Computed values

- hydroxyl-covered hexagonal La2O3(0001) bearing 10.0 OH groups per square nanometer, surface O atom (bonded to H and La, and to Ta of the adsorbate; donating an H bond to O; 0.3 Å above the adsorbate-free surface's top heavy atom) beside the adsorbed product of the step O-Ta(NMe2)4* + H2O → O-Ta(NMe2)3(OH)* + HNMe2 (earlier: Ta(NMe2)5 binds at O-H and loses NMe2 as HNMe2), areal coverage of 0.83 per square nanometer: r2SCAN ΔSCF on r2SCAN+rVV10 geometries (remark: its lab check passed, but had no case like this; one of several forms of this termination; the surface is metastable, as it has a lower form; the product may have lower forms; a little less sure, as it converged slowly) core-level O 1s binding energy (from the vacuum level of the adsorbate-free surface, calibrated to one measured line) 534.31 eV